DFT results

Calculations on CdMnSe2 in Cm with DFT-LDA yield an average electron effective mass of 0.14 mₑ. Calculations on ZrPtSe4 in P-3m1 ((0001) plane strained biaxially by +1.6%) with vdW-DF-cx yield a density of states N(E) averaged over approximately EF ± 0.2 eV of 0.148 states/eV per atom. Calculations on TiNbO4 in Cmmm with r2SCAN meta-GGA yield a density of states N(E) averaged over approximately EF ± 0.2 eV of 0.583 states/eV per atom. With MACE-MPA-0+D3(BJ) (machine-learned potential), we obtain for ordered SnS1.25Se0.75 in Cm a cell volume per atom of 23.4 Å³ per atom. Calculations on half-Heusler magnesium silver antimonide ((001) plane strained biaxially by +1.2%) with MACE-MPA-0 (machine-learned potential) (remark: without LO-TO splitting) yield a highest Γ-point phonon frequency of 154 cm-1. Calculations on ordered Ge0.2Si0.8 in R3m (+3% uniaxial deformation along [0001]) with SCAN yield a reciprocal of the direction-averaged inverse hole effective mass of 0.200 mₑ. With DFT-LDA, we obtain for InPO4 in Pnma (+2.4% uniaxial strain along [010]) a strain-induced change in total energy of 2.933 meV per atom and a uniaxial stress σ (positive in tension) of 3.273 GPa. With GGA-PBEsol, we obtain for FeCoB2 in P21/m ((010) plane strained biaxially by +1.2%) a unit cell dimension a of 3.946 angstrom, a lattice parameter b of 2.995 angstrom, a c of 5.577 angstrom, a D_calc of 7.334 g/cm^3, a nearest-neighbor distance averaged over all atoms of 1.974 angstrom and a shortest Fe–neighbor distance in the first coordination shell of 2.104 angstrom. Calculations on antifluorite disodium telluride with PW91 yield a static εr of 7.8. With PET-MAD-S 1.6 (machine-learned potential), we obtain for Mo6GaAs in Pm-3 (-2% biaxial strain in the (001) plane) a cell volume per atom of 14.7 Å³ per atom. With HSE06 hybrid DFT, we obtain for a sheet of Mg2SnBr6 a theoretical band-gap energy of 3.79 eV. Calculations on a two-dimensional crystal of molybdenum(IV) telluride (uniaxially strained by +3% along a shortest lattice vector) with GGA-PBE yield an electron work function of 4.70 eV.